Simulation summary

GaIn3P4 in P-43m, gap: name G₀W₀ from r²SCAN gap 1.662 direct_gap 1.662, wavelength: 589 by r²SCAN -> optical absorption coefficient α at 589 nm 3.87 per μm, calculated Kane parameter Ep for the transition across the lowest direct bandgap 12.88 eV